DFT results

Calculations on a BaTiO3(001) thin-film capacitor (polar tetragonal P4mm phase) with VN(001) electrodes at zero bias (short circuit) (17 cation planes thick, ending in TiO2, rock-salt VN strained to fit the film, abrupt single-domain model) with PBEsol on r2SCAN+rVV10 geometries (remark: the same calculation in HSE06 missed its lab check; carriers spilled into the film in r2SCAN+rVV10, so barriers and fields reflect a pinned band edge, not the interface) yield an electron barrier (interface that the polarization points away from) of -0.13 eV, an electron barrier (interface that the polarization points toward) of -0.23 eV, a hole barrier (interface that the polarization points away from) of 1.95 eV and a hole barrier (interface that the polarization points toward) of 2.05 eV.
Calculations on a shorted capacitor of wurtzite Al0.67Sc0.33N (0001) between Ta(111) electrodes (8 cation planes thick, ordered alloy with zigzag chains of the rarer cation, bcc Ta strained to fit the film, single domain) with r2SCAN+rVV10 (remark: the same calculation in HSE06 missed its lab check; the electrode is strained by up to 5.3%; an electrode reconstructed; an interface reacted) yield an electron barrier (interface that the polarization points away from) of 1.06 eV, an electron barrier (interface that the polarization points toward) of 0.60 eV, a hole barrier (interface that the polarization points away from) of 2.07 eV and a hole barrier (interface that the polarization points toward) of 2.54 eV.
Calculations on a shorted FeCAP made of (001)-oriented Pca21 Hf0.5Zr0.5O2 and W(110) electrodes (8 cation planes thick, ordered alloy, bcc W strained to fit the film, abrupt single-domain model, polarization counted from cubic fluorite, with 1 O added for each outermost cation at its top interface, polarized toward the top interface) with PBEsol on r2SCAN+rVV10 geometries (remark: the same calculation in HSE06 missed its lab check) yield an electron barrier (interface that the polarization points away from) of 1.26 eV, an electron barrier (interface that the polarization points toward) of 1.20 eV, a hole barrier (interface that the polarization points away from) of 2.77 eV and a hole barrier (interface that the polarization points toward) of 2.83 eV.
Calculations on a shorted capacitor of tetragonal (P4mm) PbTiO3 (001) between Ir-ended IrAl(001) electrodes (17 cation planes thick, ending in PbO, CsCl-type IrAl strained to fit the film, abrupt single-domain model) with PBEsol with a finer k-mesh on r2SCAN+rVV10 geometries (remark: the same calculation in HSE06 missed its lab check; the electrode is strained by up to 8.3%; sensitive to the k-mesh) yield an electron barrier (interface that the polarization points away from) of 0.66 eV, an electron barrier (interface that the polarization points toward) of 0.70 eV, a hole barrier (interface that the polarization points away from) of 1.02 eV and a hole barrier (interface that the polarization points toward) of 0.99 eV.
With RPBE on r2SCAN+rVV10 geometries, we obtain for a wurtzite GaN(0001) film sandwiched between two Ir(111) electrodes under short-circuit boundary conditions (8 cation layers thick, fcc Ir strained to match the film, abrupt interfaces, single domain) (remark: the same calculation in HSE06 missed its lab check; in GaN, electron barriers came out too high and hole barriers too low) an electron barrier (interface that the polarization points away from) of 0.87 eV, an electron barrier (interface that the polarization points toward) of 1.41 eV, a hole barrier (interface that the polarization points away from) of 1.15 eV and a hole barrier (interface that the polarization points toward) of 0.60 eV.
Calculations on a wurtzite Al0.67Sc0.33N(0001) film sandwiched between two Pt(111) electrodes under short-circuit boundary conditions (8 cation planes thick, ordered alloy with zigzag chains of the rarer cation, fcc Pt strained to fit the film, single domain, with 1 N added for each outermost cation at its top interface, polarized away from the top interface) with TASK on r2SCAN+rVV10 geometries (remark: the same calculation in HSE06 missed its lab check; an interface reacted) yield an electron barrier (interface that the polarization points away from) of 2.78 eV, an electron barrier (interface that the polarization points toward) of 2.63 eV, a hole barrier (interface that the polarization points away from) of 1.13 eV and a hole barrier (interface that the polarization points toward) of 1.29 eV.
Calculations on a shorted BaTiO3 FeCAP (P4mm phase, (001) orientation) with SrO-terminated SrRuO3(001) on both sides (17 cation planes thick, ending in TiO2, cubic perovskite SrRuO3 strained to fit the film, abrupt single-domain model, with Zr in place of all the outermost cations at its top interface, polarized away from the top interface) with HSE06 band edges on the r2SCAN+rVV10 line-up (remark: this method missed its lab check; a band edge is near the Fermi level in r2SCAN+rVV10, so carriers may spill into the film) yield an electron barrier (interface that the polarization points away from) of 1.28 eV, an electron barrier (interface that the polarization points toward) of 0.67 eV, a hole barrier (interface that the polarization points away from) of 2.04 eV and a hole barrier (interface that the polarization points toward) of 2.65 eV.
With TASK on r2SCAN+rVV10 geometries, we obtain for a wurtzite Al0.67Sc0.33N(0001) film sandwiched between two Ir(111) electrodes under short-circuit boundary conditions (single-domain film of 8 cation layers, minority cations ordered in zigzag chains, sharp interfaces, fcc Ir electrodes strained to the film lattice) (remark: the same calculation in HSE06 missed its lab check) an electron barrier (interface that the polarization points away from) of 2.01 eV, an electron barrier (interface that the polarization points toward) of 2.47 eV, a hole barrier (interface that the polarization points away from) of 1.96 eV and a hole barrier (interface that the polarization points toward) of 1.50 eV.
With RPBE on r2SCAN+rVV10 geometries, we obtain for tetragonal (P4mm) PbTiO3(001) sandwiched between short-circuited Cr(001) electrodes (TiO2-terminated film of 17 cation planes, bcc Cr electrodes coherently strained to the film, sharp interfaces, monodomain) (remark: the same calculation in HSE06 missed its lab check; carriers spilled into the film in r2SCAN+rVV10, so barriers and fields reflect a pinned band edge, not the interface) an electron barrier (interface that the polarization points away from) of 0.19 eV, an electron barrier (interface that the polarization points toward) of -0.29 eV, a hole barrier (interface that the polarization points away from) of 1.55 eV and a hole barrier (interface that the polarization points toward) of 2.02 eV.
With PBEsol on r2SCAN+rVV10 geometries, we obtain for a shorted capacitor of wurtzite Al0.67Sc0.33N (0001) between Ti-ended TiN(111) electrodes (8 cation planes thick, ordered alloy with zigzag chains of the rarer cation, at -1% biaxial strain, rock-salt TiN strained to fit the film, abrupt single-domain model) (remark: the same calculation in HSE06 missed its lab check; the electrode is strained by up to 6.5%) an electron barrier (interface that the polarization points away from) of 0.64 eV, an electron barrier (interface that the polarization points toward) of 1.65 eV, a hole barrier (interface that the polarization points away from) of 2.38 eV and a hole barrier (interface that the polarization points toward) of 1.37 eV.
With RPBE on r2SCAN+rVV10 geometries, we obtain for tetragonal (P4mm) KNbO3(001) sandwiched between short-circuited Ir(001) electrodes (17 cation planes thick, ending in NbO2, fcc Ir strained to fit the film, abrupt single-domain model) (remark: the same calculation in HSE06 missed its lab check; sensitive to the k-mesh; carriers spilled into the film in r2SCAN+rVV10, so barriers and fields reflect a pinned band edge, not the interface) an electron barrier (interface that the polarization points away from) of 0.15 eV, an electron barrier (interface that the polarization points toward) of -0.52 eV, a hole barrier (interface that the polarization points away from) of 1.49 eV and a hole barrier (interface that the polarization points toward) of 2.16 eV.
With RPBE on r2SCAN+rVV10 geometries, we obtain for a wurtzite AlN(0001) thin film sandwiched between IrAl(110) electrodes under short-circuit conditions (film thickness 8 cation planes, CsCl-structured IrAl strained in-plane to match the film, atomically sharp interfaces, single-domain state) (remark: the same calculation in HSE06 missed its lab check; the electrode is strained by up to 5.8%; sensitive to the k-mesh) an electron barrier (interface that the polarization points away from) of 2.65 eV, an electron barrier (interface that the polarization points toward) of 2.68 eV, a hole barrier (interface that the polarization points away from) of 1.69 eV and a hole barrier (interface that the polarization points toward) of 1.66 eV.
Calculations on a wurtzite AlN(0001) film sandwiched between O-terminated IrO2(101) electrodes under short-circuit conditions (8-cation-layer single-domain film, rutile-type IrO2 coherently strained to it) with PBEsol with a finer k-mesh on r2SCAN+rVV10 geometries (remark: the same calculation in HSE06 missed its lab check; an electrode reconstructed; an interface reacted) yield an electron barrier (interface that the polarization points away from) of 2.85 eV, an electron barrier (interface that the polarization points toward) of 2.51 eV, a hole barrier (interface that the polarization points away from) of 1.36 eV and a hole barrier (interface that the polarization points toward) of 1.69 eV.
With HSE06 band edges on the r2SCAN+rVV10 line-up, we obtain for a wurtzite ZnO(0001) film sandwiched between two Ir(111) electrodes under short-circuit boundary conditions (8 cation layers thick, fcc Ir strained to match the film, abrupt interfaces, single domain) (remark: this method missed its lab check; carriers spilled into the film in r2SCAN+rVV10, so barriers and fields reflect a pinned band edge, not the interface) an electron barrier (interface that the polarization points away from) of -0.02 eV, an electron barrier (interface that the polarization points toward) of 0.91 eV, a hole barrier (interface that the polarization points away from) of 2.57 eV and a hole barrier (interface that the polarization points toward) of 1.63 eV.
Calculations on a short-circuited metal-ferroelectric-metal stack of orthorhombic Pca2_1 ZrO2(001) with SrO-terminated SrVO3(001) on both sides (8 cation planes thick, cubic perovskite SrVO3 strained to fit the film, abrupt single-domain model, polarization counted from cubic fluorite) with LDA on r2SCAN+rVV10 geometries (remark: the same calculation in HSE06 missed its lab check; the electrode is strained by up to 6.3%; sensitive to spin) yield an electron barrier (interface that the polarization points away from) of 1.33 eV, an electron barrier (interface that the polarization points toward) of 1.55 eV, a hole barrier (interface that the polarization points away from) of 2.46 eV and a hole barrier (interface that the polarization points toward) of 2.24 eV.
With r2SCAN+rVV10, we obtain for a shorted capacitor of polar (Pca21) ZrO2 (001) between Cu(111) electrodes (8 cation planes thick, fcc Cu strained to fit the film, abrupt single-domain model, polarization counted from cubic fluorite) (remark: the same calculation in HSE06 missed its lab check) an electron barrier (interface that the polarization points away from) of 1.97 eV, an electron barrier (interface that the polarization points toward) of 2.30 eV, a hole barrier (interface that the polarization points away from) of 2.44 eV and a hole barrier (interface that the polarization points toward) of 2.11 eV.